Simulation summary

* tantalum ruthenium aluminum carbide Ta8RuAlC6 (P-6m2), Sc_Ta center (site 2 of 4), 12.5% Sc doping: LDA electronic DOS in a window of about ±0.4 eV centered on the Fermi energy 0.373 states/eV per atom
* copper silicide Cu3Si (Pmmn): vdW-DF2 electronic DOS in a window of about ±0.4 eV centered on the Fermi energy 0.260 states/eV per atom